DFT results

monoclinic Pt$_{3}$Ni$_{4}$Sn (C2/m) by PET-OMat-S (machine-learned potential) → frequency of the lowest Γ-point optical mode (negative values denote imaginary frequencies) 73.63 cm^-1
tetragonal AgGa$_{3}$As$_{2}$Te$_{2}$ (P$\bar{4}$m2) by PBEsol → heat of formation -0.2 eV per atom
hexagonal Mn$_{2}$SbN (P$\bar{6}$m2) by r²SCAN+rVV10 (remark: not the ground state) → density of states within about 0.2 eV of the Fermi energy 0.685 states/eV per atom, average v$_{F}$ 3.548 10⁵ m/s, spin polarization P close to the Fermi level 0.62 %, largest on-site spin moment 3.709 Bohr magnetons
trigonal W$_{3}$TiC$_{2}$Ge$_{2}$ (P3m1) by HSE06 → heat of formation -0.1 eV per atom